First-principles data

1. OH adsorbed on bare β-Mo2N(001), coverage 0.69 per nm², intact: RPBE (remark: the surface is metastable, as it has a lower form) shortest bond from adsorbate O to surface Mo 1.98 angstrom